DFT results

compound & functional & remark & result \\
\hline
C49-TiSi2 deposited on ZnSe(001) & r2SCAN & - & interfacial energy σ -0.0895 J/m2 \\
rhombohedral Bi2Te3(0001) on orthorhombic CaTiO3(010) & r2SCAN+rVV10 & - & interface separation energy 0.354 J/m2; minimum atom–atom distance between film and substrate 3.29 Å; interface dipole barrier 0.457 eV \\
rhombohedral BaSnF6(10-10) on cubic CaTe(100) & r2SCAN+rVV10 & - & interface separation energy 0.427 J/m2; minimum atom–atom distance between film and substrate 2.10 Å; interface dipole barrier 0.0689 eV \\
orthorhombic CuTe(001)/tetragonal NbBO4(100) & r2SCAN+rVV10 with HSE06 band edges & this method failed a lab check: a barrier's change between two metals on one substrate & Schottky barrier Φ_n 0.468 eV; Schottky barrier Φ_p 3.84 eV \\
tetragonal BaWO4(101) on tetragonal Rb2HgO2(110), fit 2 & r2SCAN+rVV10 & - & interface separation energy 0.629 J/m2; minimum atom–atom distance between film and substrate 2.55 Å; interface dipole barrier -0.268 eV \\
Pbcn V2C(010) on Pnma GeSe(100) & r2SCAN+rVV10 with HSE06 band edges & this method failed a lab check: a barrier's change between two metals on one substrate & Schottky barrier Φ_n 0.396 eV; Schottky barrier Φ_p 0.936 eV \\
Co(0001)/La2SiO5(100) (X1 oxyorthosilicate structure) & r2SCAN+rVV10 & - & interlayer distance at the interface 1.75 Å \\
2D heterostructure MoxW1−xTe2 (x = 0.25)/SnSe2 & r2SCAN+rVV10 & unreliable, as it has next to no gap & interfacial binding energy (E_b) 15.4 meV/Å^2; van der Waals gap 3.66 Å; interfacial dipole step ΔV -0.388 eV \\
cubic GaN(111)A on hexagonal MoSe2(0001) & r2SCAN+rVV10 & - & minimum atom–atom distance between film and substrate 1.80 Å; interface dipole barrier -0.0500 eV \\
tetragonal FeNi(100)/monoclinic Zn3Mo2O9(001) & r2SCAN+rVV10 with HSE06 band edges & this method failed a lab check: a barrier's change between two metals on one substrate & Schottky barrier Φ_n 1.44 eV; Schottky barrier Φ_p 2.96 eV \\
hexagonal Zr3Al3C5(0001) on cubic CrN(100) & r2SCAN+rVV10 & this method failed a lab check: work of separation & interface separation energy 2.72 J/m2 \\
AuBe on amorphous HfO2 & r2SCAN & a learned potential made the glass; this method failed a lab check: effective work function on HfO₂ & metal gate effective work function 3.76 eV \\
junction between Si1−xGex (x = 0.15625) and Si1−xGex (x = 0.3125) on Si(001) & HSE06 + spin-orbit coupling & - & conduction band offset of Si0.6875Ge0.3125 with respect to Si0.84375Ge0.15625 0.0577 eV; valence band offset of Si0.84375Ge0.15625 with respect to Si0.6875Ge0.3125 -0.163 eV; theoretical bandgap of Si0.84375Ge0.15625 1.00 eV; theoretical bandgap of Si0.6875Ge0.3125 0.896 eV \\
cubic LaSe(100) on tetragonal InGaAs2(100) [zincblende (110)] & r2SCAN+rVV10 & this method failed a lab check: work of separation & interface separation energy 1.11 J/m2 \\
trigonal HfTe2(0001) on hexagonal AuSn(10-10) & r2SCAN+rVV10 & - & interface separation energy 0.418 J/m2; minimum atom–atom distance between film and substrate 3.01 Å; Φ(HfTe2) − Φ(AuSn) 0.448 eV \\
β-Al0.75In0.25GaO3/β-Ga2O3 on β-Al0.25Ga1.75O3(−201) & a dielectric-dependent hybrid + spin-orbit coupling & this method failed a lab check: barrier for holes & valence band offset of β-Al0.75In0.25GaO3 with respect to β-Ga2O3 0.0661 eV \\
monolayer Sb2Te3 on Y(0001) & r2SCAN+rVV10 with HSE06 band edges & the sheet didn't stay whole; this method failed a lab check: a barrier's change between two contacts, against spectra & Schottky barrier Φ_n 0.0997 eV; Schottky barrier Φ_p 0.634 eV \\
tetragonal TaP(101)/orthorhombic Bi2O2S(110) & r2SCAN+rVV10 with HSE06 band edges & this method failed a lab check: a barrier's change between two metals on one substrate & Schottky barrier Φ_n 0.00811 eV; Schottky barrier Φ_p 1.33 eV \\
cubic LaPt2(110)/cubic ZnSe(110) & r2SCAN+rVV10 with HSE06 band edges & this method failed a lab check: a barrier's change between two metals on one substrate & Schottky barrier Φ_n 0.903 eV; Schottky barrier Φ_p 1.44 eV \\
BiCa in contact with amorphous Al2O3 & r2SCAN with HSE06 band edges & a learned potential made the glass; doubtful & Schottky barrier Φ_p 4.89 eV \\
tetragonal InGaAs2(100) [zincblende (110)] grown on cubic AlSb(100) & r2SCAN+rVV10 with HSE06 band edges & - & valence band offset of InGaAs2 with respect to AlSb -0.216 eV; conduction band offset of InGaAs2 with respect to AlSb -1.21 eV \\
cubic TiRu(110)/monoclinic Al2O3(100) & r2SCAN+rVV10 with HSE06 band edges & this method failed a lab check: a barrier's change between two metals on one substrate & Schottky barrier Φ_n 1.95 eV; Schottky barrier Φ_p 4.68 eV \\
tetragonal ZrO2(001) on monoclinic SrBi2O4(100), fit 2 & r2SCAN+rVV10 & - & interface separation energy 0.639 J/m2; minimum atom–atom distance between film and substrate 2.07 Å; interface dipole barrier 2.23 eV \\
cubic Al(100)/tetragonal PdSe(001) & r2SCAN+rVV10 with HSE06 band edges & this method failed a lab check: a barrier's change between two metals on one substrate & Schottky barrier Φ_n 0.185 eV; Schottky barrier Φ_p 0.723 eV \\
Im-3m Na(100) on Pnma Ir2Si(001) & r2SCAN+rVV10 & - & interface separation energy 1.82 J/m2; minimum atom–atom distance between film and substrate 2.82 Å; Φ(Na) − Φ(Ir2Si) -2.49 eV \\
rhombohedral Sb2TeSe2(0001) grown on cubic Dy2O3(110) & r2SCAN+rVV10 with HSE06 band edges & 4f levels left out & valence band offset of Sb2TeSe2 with respect to Dy2O3 1.44 eV; conduction band offset of Sb2TeSe2 with respect to Dy2O3 -3.55 eV \\
P in Cu at 800 K & r2SCAN & - & intergranular segregation free energy -0.831 eV; E_seg,min -1.05 eV; solute misfit volume 1.30 Å^3 \\
2D heterostructure MoxW1−xS2 (x = 0.25)/PtSeS & r2SCAN+rVV10 & - & interfacial binding energy (E_b) 16.0 meV/Å^2; van der Waals gap 3.36 Å; interfacial dipole step ΔV -0.0421 eV \\
cubic VN(100) on tetragonal BiOI(001) & r2SCAN+rVV10 & this method failed a lab check: work of separation & interface separation energy 0.514 J/m2 \\
cubic GaAs(110) on tetragonal ZnSiAs2(101), fit 2 & r2SCAN+rVV10 & - & interface separation energy 0.788 J/m2; minimum atom–atom distance between film and substrate 2.35 Å; interface dipole barrier -0.324 eV \\
cubic Li(110) on cubic Co2FeGa(110) & r2SCAN+rVV10 & - & interface separation energy 2.01 J/m2; minimum atom–atom distance between film and substrate 2.40 Å; Φ(Li) − Φ(Co2FeGa) -1.48 eV \\
Ni(111)/LaOCl(001) (matlockite structure) & r2SCAN+rVV10 with HSE06 band edges & - & Schottky barrier Φ_n 1.77 eV \\